DFT results

* lithium zinc germanate (Li2ZnGeO4) [Pmn21, #31]: DFT (r2SCAN) crystal density 4.19 g cm⁻³, decomposition energy (negative if stable) -34 meV per atom, atomisation energy per atom 4.53 eV per atom
* CdCl2-type nickel diiodide: r²SCAN+rVV10 crystal density 5.92 g cm⁻³, decomposition energy (negative if stable) -180 meV per atom, atomisation energy per atom 2.94 eV per atom; vs lab value: density = 5.83 g/cm³ (hexagonal), cohesive energy = 2.48 eV per atom (heats of formation)
* molybdic oxide (MoO3) [Cmcm, #63]: r²SCAN+rVV10 crystal density 4.23 g cm⁻³, decomposition energy (negative if stable) 17 meV per atom, atomisation energy per atom 5.71 eV per atom; vs lab value: MoO3 (Pnma): density = 4.696 g/cm³ (299 K); MoO3 (rhombic, Pnma): cohesive energy = 5.5367 eV per atom (0 K)
* SmHfN2 [R-3m]: DFT (r2SCAN) crystal density 10.99 g cm⁻³, decomposition energy (negative if stable) -33 meV per atom, density of states at the Fermi energy 0.23 per eV per atom